When monoclinic SiSe<sub>2</sub> in P2<sub>1</sub>/c, No. 14 is calculated with r²SCAN+rVV10, the stiffness coefficient c<sub>46</sub> is -2.9 GPa.
We ran r²SCAN+rVV10 on cubic Ca<sub>4</sub>Na<sub>3</sub>RbCl<sub>12</sub> in Im-3, No. 204 and found that its calculated band-gap energy is 6.05 eV.
When triclinic C<sub>10</sub>H<sub>12</sub>S<sub>4</sub> in P-1, No. 2 is calculated with r²SCAN+rVV10 shifted to the HSE06 gap, the n(0) is 1.95, the ε<sub>∞</sub> is 3.79, the n at 589 nm is 2.02, the zero-frequency electronic birefringence Δn(0) is 0.498, the Δn at 589 nm is 0.571 and the Abbe number is 14.
When orthorhombic BiRhSe<sub>3</sub>O<sub>9</sub> in P2<sub>1</sub>2<sub>1</sub>2<sub>1</sub>, No. 19 is calculated with r2SCAN, the electron effective mass is 1.20 mₑ.
When monoclinic K<sub>6</sub>O<sub>3</sub>Cl in P2<sub>1</sub>/m, No. 11 is calculated with HSE06, the calculated band-gap energy is 0.11 eV.
We ran r²SCAN+rVV10 on rhombohedral ZrHSCl in R3m, No. 160 and found that its hole effective mass in the ab plane is 0.67 mₑ and its m<sub>h</sub>* (∥ c) is 6.4 mₑ.
We ran r2SCAN on tetragonal Gd<sub>4</sub>SiS<sub>3</sub> in I4/mmm, No. 139 and found that its d<sub>NN</sub>(Gd–Si) is 2.83 Å and its d<sub>NN</sub>(Gd–S) is 2.84 Å.
When Cs2Ru(NO)(C2O4)Cl3 in P-1 is calculated with r2SCAN, the cell volume per atom is 21.4 Å³ per atom.
We ran r²SCAN+rVV10 on TcOCl2 in Immm and found that its cell volume per atom is 18.6 Å³ per atom.
When orthorhombic Rb<sub>2</sub>ZnN<sub>12</sub> in Pca2<sub>1</sub>, No. 29 is calculated with r²SCAN shifted to the HSE06 gap, the n(0) is 1.77, the ε<sub>∞</sub> is 3.13, the n at 589 nm is 1.81, the zero-frequency electronic birefringence Δn(0) is 0.409, the Δn at 589 nm is 0.446 and the Abbe number is 26.
We ran r2SCAN on monoclinic Al<sub>3</sub>Ga<sub>2</sub>Zn<sub>2</sub> in C2/m, No. 12 and found that its mean Bader atomic volume of zinc is 16.0 Å3, its mean Bader atomic volume of gallium is 18.2 Å3 and its mean Bader atomic volume of aluminum is 14.3 Å3.
We ran r2SCAN on tetragonal Mg<sub>2</sub>BaSi<sub>2</sub> in P4/nmm, No. 129 and found that its avg. Im ε<sub>inter</sub> for λ from 800 to 2500 nm is 8.6.
When tetragonal Ga<sub>4</sub>CuY<sub>5</sub> in P4/mmm, No. 123 is calculated with r2SCAN, the absorptive part of the interband relative permittivity at 0.5 eV is 29, the absorptive part of the interband relative permittivity at 0.75 eV is 25, the absorptive part of the interband relative permittivity at 1 eV is 28, the absorptive part of the interband relative permittivity at 1.25 eV is 39, the absorptive part of the interband relative permittivity at 1.5 eV is 33 and the absorptive part of the interband relative permittivity at 2 eV is 25.
When monoclinic C2 La1 O6 Rb1 in C2/c is calculated with r2SCAN, the d<sub>NN</sub>(C–O) is 1.27 Å, the d<sub>NN</sub>(La–O) is 2.43 Å and the d<sub>NN</sub>(Rb–O) is 2.92 Å.
We ran r2SCAN on cubic ZnNiTiMg in F-43m, No. 216 and found that its density of states at the Fermi level is 0.58 per eV per atom.
We ran r2SCAN on HfZrRhPd in F-43m and found that its real part of the dielectric function at 633 nm is -7.5 and its Im(ε) at 633 nm is 6.7.